We ran HSE06 on tetragonal IrIn2 (I4/mcm, #140) and found that its N(E) within ~0.2 eV of EF is 0.376 states/eV per atom.
We ran r2SCAN on a neutral Sb-on-P antisite (site 1 of 3) in In4P3Sb (P1) (32-atom cell) and found that its average outward relaxation of the first-neighbor shell around the defect is 0.194 Å and its largest host-atom relaxation distance is 0.201 Å.